{"compound": "strontium gallium indium sulfide (SrGaInS₄)", "space_group": "P4/nbm", "method": "r2SCAN0", "volume per atom [Å³/atom]": 24.7}
{"compound": "ScTiNO₂", "space_group": "I2₁2₁2₁", "method": "r²SCAN", "directionally averaged hole effective mass (harmonic mean) [mₑ]": 0.865}
{"compound": "Zn₂ScSn intermetallic", "space_group": "P4/mmm", "method": "r²SCAN", "volumetric mass density [g/cm³]": 6.694, "mean NN distance [Å]": 2.936, "cell parameter a [Å]": 4.152, "cell parameter along the c axis [Å]": 4.236, "avg. NN distance at the Zn site (12 neighbors) [Å]": 2.956}
{"compound": "CoAgTe4", "space_group": "P2/m", "system": "at 0.5 GPa", "method": "PBEsol", "remark": "without LO-TO splitting", "maximum zone-center phonon frequency (no LO-TO splitting) [1/cm]": 245}
{"compound": "SnSiC", "space_group": "Cm", "method": "r2SCAN+SOC", "heat of formation [eV per atom]": 0.57}
{"compound": "In₂AlBAs₄", "space_group": "Amm2", "method": "HSE06", "heat of formation [eV per atom]": -0.14}
{"compound": "LaPdZn₂ intermetallic", "space_group": "R3m", "method": "SevenNet-l3i5 (machine-learned potential)", "lowest zone-center optical phonon frequency (negative if imaginary) [1/cm]": 43.16}
{"compound": "lithium aluminum sulfide (LiAlS₂)", "space_group": "R3̄m", "method": "B1WC", "remark": "without LO-TO splitting", "maximum zone-center phonon frequency (no LO-TO splitting) [1/cm]": 619}